First-principles data

Calculations on Mn₃Pd (P-4m2, tetragonal) with r2SCAN yield an energetic preference for ferromagnetism over the lowest-lying alternative ordering of -207 meV per magnetic atom.
Calculations on SnMo₂O₆ (P2₁, monoclinic) with r2SCAN yield a net spin moment of 0.00 μB per atom.